First-principles data

alpha-beryllium oxide, Ag dopant on a Be site
functional: HSE06
remark: less sure for a partly filled d or f shell; a charge may not be stable; the carriers may be the host's own; the host's gap may be too narrow
transition level above valence band (+2/+1): 0.29 eV
transition level below conduction band (+2/+1): 9.28 eV

Mo3Al (space group No. 223), Sb dopant on an Al site
functional: r²SCAN
Bader charge of Sb: -0.60 e
magnetic moment of Sb: 0 μB
relaxation volume: 5.7 Å³
shortest Sb-Mo distance: 2.82 Å

bare β-Ga2O3(010), Cl atom (bonded to Hf, and to Ga of the surface) of intact adsorbed HfCl4, coverage 0.73 per nm²
functional: HSE06 ΔSCF on r2SCAN+rVV10 geometries
remark: not checked against measurements; the surface is metastable, as it has a lower form; at best metastable, as a reacted form is lower; a bond of the surface opens
core-level Cl 2p3/2 binding-energy shift (relative to Cl bonded to Hf in gaseous HfCl4): -0.85 eV

alpha-aluminum oxide, interstitial Mo, charge +1, spin 1/2, about Ci symmetry, nucleus: O with 4 Al at 1.87 to 2.11 Å and 1 Mo at 2.14 Å, 2.14 Å from the atom with the most spin, mean of 2 alike
functional: r2SCAN on HSE06 geometries
quadrupole coupling eQVzz/h of ¹⁷O: 1.66 MHz
net spin on the atom (in its Voronoi cell): 0.019 electrons